Computed values

Ga$_{3}$InSe$_{2}$Te$_{2}$ (R3m, No. 160), -1% isotropic strain within the (0001) plane / HSE06+D3(BJ) / calculated band gap 1.03 eV